First-principles data

According to r2SCAN+rVV10, AgCu2GaTe4 (I-42m) has a ρλ along the worst axis of 20.3 ×10⁻¹⁶ Ω m².
According to r²SCAN, orthorhombic Fe6NiPt5 intermetallic (Immm) has a ρλ along the worst axis of 10.4 ×10⁻¹⁶ Ω m² and a transport spin polarization P_t of 39 %.
At the r²SCAN level, rhombohedral Ta2Mn3Fe intermetallic (R-3m) shows a ρλ along the worst axis of 20.3 ×10⁻¹⁶ Ω m².
At the r²SCAN level, HfMnRh4Zn2 (P4/mmm) shows a ρλ along the worst axis of 21.4 ×10⁻¹⁶ Ω m².
At the r²SCAN level, tetragonal MgIn intermetallic (I41/amd) shows a ρλ along the worst axis of 9.86 ×10⁻¹⁶ Ω m².
At the r²SCAN level, VNi6Rh2 (C2/m) shows a ρλ along the worst axis of 12.5 ×10⁻¹⁶ Ω m² and a transport spin polarization P_t of -5 %.
At the r²SCAN level, rhombohedral Ti2PdC (titanium palladium carbide) (R-3m) shows a ρλ along the worst axis of 19.5 ×10⁻¹⁶ Ω m².
According to r²SCAN, trigonal Ba3SrPt2O9 (barium strontium platinum oxide) (P-3m1) has a ρλ along the worst axis of 44.4 ×10⁻¹⁶ Ω m² and a transport spin polarization P_t of -100 %.
According to r²SCAN, orthorhombic NbV2Sn intermetallic (Ama2) has a ρλ along the worst axis of 27.6 ×10⁻¹⁶ Ω m² and a transport spin polarization P_t of -49 %.
At the r²SCAN level, tetragonal TiGeAs (P4/nmm) shows a ρλ along the worst axis of 52.2 ×10⁻¹⁶ Ω m².
According to r²SCAN, Zr4Ti2C3S3 (C2/c) has a ρλ along the worst axis of 68.0 ×10⁻¹⁶ Ω m².
At the r²SCAN level, monoclinic Sc4Ga2Al5 intermetallic (P2/m) shows a ρλ along the worst axis of 22.6 ×10⁻¹⁶ Ω m².
According to r²SCAN, tetragonal LaMg4Ag2 intermetallic (P42/mnm) has a ρλ along the worst axis of 25.1 ×10⁻¹⁶ Ω m².
According to r²SCAN, orthorhombic ErPd2Ge (erbium palladium germanide) (Pnma) has a ρλ along the worst axis of 46.9 ×10⁻¹⁶ Ω m².
At the r²SCAN level, tetragonal Ta5NbMn4 intermetallic (P4/mmm) shows a ρλ along the worst axis of 25.3 ×10⁻¹⁶ Ω m².
At the r²SCAN level, tetragonal Sc2FeRuRh4B2 (P4/mbm) shows a ρλ along the worst axis of 37.1 ×10⁻¹⁶ Ω m² and a transport spin polarization P_t of 50 %.
According to r2SCAN+rVV10, trigonal Zr2Te2Se (P-3m1) has a ρλ along the worst axis of 155 ×10⁻¹⁶ Ω m².
At the r²SCAN level, orthorhombic Ca2In6Ga intermetallic (Cmmm) shows a ρλ along the worst axis of 16.6 ×10⁻¹⁶ Ω m².
According to r²SCAN, orthorhombic BaCuSn4 intermetallic (Cmcm) has a ρλ along the worst axis of 18.5 ×10⁻¹⁶ Ω m².
At the r²SCAN level, monoclinic La6Pt3Ge (lanthanum platinum germanide) (P21/m) shows a ρλ along the worst axis of 53.9 ×10⁻¹⁶ Ω m².
According to r²SCAN, Ca3In8 (C2/m) has a ρλ along the worst axis of 25.7 ×10⁻¹⁶ Ω m².
According to r²SCAN, tetragonal Ca2Ag4Zn3Ga intermetallic (P-4m2) has a ρλ along the worst axis of 16.7 ×10⁻¹⁶ Ω m².
At the r²SCAN level, orthorhombic Hf4V3Mn5 intermetallic (Amm2) shows a ρλ along the worst axis of 32.2 ×10⁻¹⁶ Ω m² and a transport spin polarization P_t of -2 %.
According to r²SCAN, trigonal Ti10GeSb6 (P-31m) has a ρλ along the worst axis of 33.4 ×10⁻¹⁶ Ω m².